Simulation summary

Task: estimate the harmonic transition-state theory on rev-vdW-DF2 result for the reaction Pt(CH3)2(CO)2* → Pt(CH3)(CO)2* + CH3* on Si-terminated PtSi(011) (axes b < a < c) precovered with 3.8 N(CH3)2 per nm² (cell cross-section 1.58 nm^2) (remark: this method missed its lab check on clean surfaces' barriers; may be too fast, as any rise to the separated fragments isn't counted).
Answer: 200 °C forward rate constant, log10(k/s⁻¹) 8.3, 300 °C forward rate constant, log10(k/s⁻¹) 9.1, 400 °C forward rate constant, log10(k/s⁻¹) 9.7 and log₁₀ of the reaction probability per gas-surface collision at 300 °C, without blocking by the layer -4.4

Task: estimate the rev-vdW-DF2 result for an ordered monolayer of the carboxylic acid C7H6O2 (R-COOH → RCOO* + ½ H2, R = phenyl) on bare Rh(111) (4.02 molecules per nm², 2 per cell) (remark: this kind of calculation missed its lab check; such changes were mostly too negative).
Answer: work function shift ΔΦ on coating -1.67 eV

Task: estimate the r2SCAN meta-GGA result for C on Al's site next to Ca on Al's site in α-Al2O3 (space group R-3c) (charge 0, atom: Ca with 6 O at 2.06 to 2.32 Å and 1 C at 2.99 Å, part of the defect).
Answer: QTAIM atomic charge of Ca in the ground state 1.51 e

Task: estimate the r2SCAN+rVV10 result for the band of the Mo-O stretch of OH bonded to Mo (mixed with the bend of OH bonded to Ga; Mo-O stretch of O bonded to Ga and Mo; one mode per cell) at the reacting site after the step O-MoO2Cl* + H2O → O-MoO2(OH)* + HCl (earlier: MoO2Cl2 binds at O-H and loses Cl as HCl) on InGaZnO4 (amorphous, surface OH: 6.9 nm⁻²) (supercell cross-section 1.2 nm²) (remark: such values missed their lab check in r2SCAN+rVV10; one small patch, and a learned potential made the glass; the product may have lower forms).
Answer: wave number (harmonic) 814 1/cm

Task: estimate the RPBE result for argon at the [1-10] tilt Σ3 (111) symmetric coincidence-site-lattice grain boundary in BCC Mo (A = 0.69 nm² per solute) (remark: only its sign in r2SCAN was checked against measurements).
Answer: Rice-Wang change in work of separation per solute atom, solute at its most stable site on either fracture surface (negative if embrittling) -6.77 eV

Task: estimate the TASK on r2SCAN geometries result for GaAlAs2 (P-4m2) with Be on 6.25% of the Ga sites (6.8×10²⁰ cm⁻³) (ordered alloy, periodic array of neutral dopants, at the undoped r2SCAN lattice, no spin-orbit coupling) (remark: not checked against measurements).
Answer: shift of the valence band maximum on doping, referenced to the host atomic cores 0.065 eV, spectral weight retained by the valence band edge 99 %, VBM weight on Be 0.6 %, ΔE_CBM (doped minus undoped, host cores aligned) 0.079 eV, unfolded spectral weight of the conduction band minimum 93 % and percentage contribution of beryllium to the conduction band minimum (CBM) 0.3 %

Task: estimate the LAK on r2SCAN geometries result for a Ga atom (bonded to 5 O; 2.61 Å from the defect) at an O vacancy with one H 2.4 Å away (charge -1; as H on metal; the missing O was bonded to 1 In and 2 Ga; the metals nearest to the vacant site are Ga at 1.3 Å, In at 1.9 Å, Ga at 2.2 Å, Ga at 3.6 Å and In at 3.6 Å) in amorphous In-Ga oxide (In:Ga = 1:1) (remark: such values missed their lab check; a learned potential made the glass; metals trap two of the electrons, and in HSE06 such forms are almost never as stable as charge +1).
Answer: quadrupole interaction constant C_Q of the ⁷¹Ga nucleus -20.5 MHz

Task: estimate the result of a collision-limit estimate on ωB97M-V//PBE0-D3(BJ) for the gas-phase reaction Ti(nPr)(OMe)3 → Ti(OMe)3 + nPr (remark: not checked against measurements).
Answer: log10(k∞,max/s⁻¹) at 200 °C -3.3, log10(k∞,max/s⁻¹) at 300 °C 0.9 and log10(k∞,max/s⁻¹) at 400 °C 3.8

Task: estimate the TASK result for V_O with added S near the a-SiO2/a-InGaZnO4 interface (in the amorphous InGaZnO4, 1.3 Å away from interface 1) (remark: one site in one model; a metastable level in HSE06; the passivant doesn't stay bonded at the defect; includes a wider rearrangement of the stack; an unsure charge correction; the same calculation in HSE06 missed its lab check).
Answer: Et − Ev (+5/+4), a-InGaZnO4 1.10 eV

Q: What does RPBE give for Mn substitution for Si at the Si-terminated CoSi2(111) ∥ N-terminated wurtzite AlN(000-1) CSL interface (1.10 nm² of interface per solute atom, surface cell ratio 9:13, relative rotation 13.9°, residual AlN strain 0.7% / 0.7%) (remark: the same calculation in r2SCAN missed its lab check; an idealized interface, with no sites tried inside the AlN; the conductor would break within itself first; includes a transfer of charge that parted faces wouldn't have)?
A: The Rice-Wang change in work of separation per solute atom, solute on the AlN fracture surface (negative if embrittling) is -0.84 eV.

Q: What does ωB97X-D3(BJ) give for the pre-reaction complex of the gas-phase protolysis RhCl3 + HN(CH3)2 → Rh(N(CH3)2)Cl2 + HCl (spin multiplicity 1) (remark: a ground state's spin is unsure)?
A: The entropy with respect to the infinitely separated reactants (298 K, 1 bar) is -171.8 J/(mol K).

Q: What does r2SCAN meta-GGA give for Ir migration by the interstitial mechanism in MoP (space group P-6m2) (remark: not checked against measurements)?
A: The activation energy for migration in three dimensions is 2.03 eV and the dissolution energy of Ir at the rate-limiting saddle point (reference: bulk iridium) is 7.55 eV.

Q: What does DFT (PBEsol) give for Sn grain-boundary diffusion in the (11-21)[1-100] symmetric tilt GB of HCP Ru (remark: the same calculation in r2SCAN missed its lab check)?
A: The segregation energy relative to the most stable site in bulk Ru (negative = favourable) is -0.55 eV.

Q: What does binary-encounter-Bethe (BEB) theory on G0W0 levels//ωB97X-D3(BJ) give for gaseous Al(OiPr)2 (name: diisopropoxoaluminium) (remark: not checked against measurements)?
A: The Maxwellian-averaged ionization rate coefficient at an electron temperature of 2 eV is 6.1e-16 m³/s, the Maxwellian-averaged ionization rate coefficient at an electron temperature of 3 eV is 4.7e-15 m³/s, the Maxwellian-averaged ionization rate coefficient at an electron temperature of 5 eV is 3.1e-14 m³/s and the Maxwellian-averaged ionization rate coefficient at an electron temperature of 10 eV is 1.6e-13 m³/s.

Q: What does rev-vdW-DF2 give for the reaction Cu(P(CH3)3)(acac)(g) + 3/2 [Al(N(CH3)2)3]2(g) → CuAl2(s) + Al(N(CH3)2)2(acac)(g) + P(CH3)3(g) + 7/2 HN(CH3)2(g) + 7/2 CH3NCH2(g) (acac: acetylacetonate) (remark: this method missed its lab check, putting depositions too far uphill)?
A: The ΔE_rxn (electronic) is 6.06 eV, the reaction Gibbs energy at 200 °C with all gaseous species at partial pressures of 1 bar is 0.35 eV, the reaction Gibbs energy at 300 °C with all gaseous species at partial pressures of 1 bar is -0.74 eV and the reaction Gibbs energy at 400 °C with all gaseous species at partial pressures of 1 bar is -1.82 eV.

Q: What does optB86b-vdW on r2SCAN geometries give for In on Nb's site in NbSi2 (space group P6222) (remark: not checked against measurements)?
A: The solution energy of In relative to bulk In and bulk Nb is 4.57 eV.